Calculated properties

* RbNiRuBr6 [P312]: r2SCAN+U+rVV10 ΔHf -0.8 eV atom⁻¹
* Gd₂O₂Se [P6₃/mmc]: r2SCAN ΔHf -3.3 eV atom⁻¹
* CrPbO₃ [Pm-3m]: r2SCAN+U ΔHf -1.7 eV atom⁻¹
* Cu₄RbS₃ [P4/mmm]: r2SCAN ΔHf -0.5 eV atom⁻¹
* Ta2NbZn [P4/mmm]: r2SCAN ΔHf 0.0 eV atom⁻¹
* Li5BSe4 [Pmmn]: r2SCAN ΔHf -1.1 eV atom⁻¹
* C₄H₅CdClN₂O₃ [P2₁/c]: r2SCAN+rVV10 ΔHf -0.6 eV atom⁻¹
* CoLiNaBr₄ [I-4]: r2SCAN+U+rVV10 ΔHf -1.2 eV atom⁻¹